{"compound": "BaSrVO4", "space_group": "#63", "method": "v2-sregTM", "electronic DOS in a window of about ±0.4 eV centered on the Fermi energy [states/eV per atom]": 0.318, "near-E_F spin polarization [%]": 89.43, "maximum spin magnetic moment on a single atom [μ_B]": 0.925}
{"compound": "Nb4Cu3", "space_group": "#65", "method": "GGA-PBEsol", "electronic DOS in a window of about ±0.4 eV centered on the Fermi energy [states/eV per atom]": 0.882}
{"compound": "VMoNbS6", "system": "two-dimensional (2D) nanosheet", "method": "HSE", "theoretical largest energy gap near the Fermi level [eV]": 1.224, "theoretical HOMO-LUMO gap [eV]": 0.413}
{"compound": "ZrTiFe2Ir2Al2", "space_group": "#115", "system": "neutral Ir-site vacancy, 32-atom cell, μ_i = μ_i(pure element)", "method": "GGA-PBEsol", "E_f [eV]": 3.11}
{"compound": "In5N3P2", "space_group": "#160", "method": "GGA-PBEsol", "elastic stiffness constant C33 [GPa]": 182.8, "elastic stiffness constant C44 [GPa]": 30.67, "ν_H": 0.330, "empirical-model Hv [GPa]": 5.445, "aggregate compressional wave velocity V_P [km s⁻¹]": 4.900, "transverse sound velocity v_t of the polycrystalline aggregate [km s⁻¹]": 2.469}
{"compound": "Ti3GeN2", "space_group": "#194", "system": "neutral Ti-site vacancy (6-fold site), 48-atom cell, μ_i = μ_i(pure element)", "method": "LDA", "remark": "doubtful: it includes the strain energy of another functional's geometry", "E_f [eV]": 4.38}
{"compound": "CsNa2Bi(0001) surface", "space_group": "#164", "system": "film thickness 11.4 Å", "method": "r²SCAN", "electron affinity χ [eV]": 1.14}
{"compound": "MgTiN2(11-20) surface", "space_group": "#166", "system": "film thickness 10.5 Å", "method": "r²SCAN+D3(BJ)-ATM", "ionization energy [eV]": 4.19}
{"compound": "Co4NiCu(11-20) surface", "space_group": "#156", "system": "film thickness 7.4 Å", "method": "vdW-DF", "magnetic moment per atom [μB/atom]": 1.23}
{"compound": "VMnGa", "space_group": "#107", "method": "r²SCAN", "Debye temperature derived from elastic moduli [K]": 513.0}
{"compound": "V4AgS8", "space_group": "#119", "method": "r²SCAN+D3(BJ)", "formation energy from the elements [eV atom⁻¹]": -0.94}
{"compound": "MoRh2", "space_group": "Pnma", "system": "(100) surface, 9.4 Å film", "method": "r²SCAN+D3(BJ)", "electron work function [eV]": 4.67}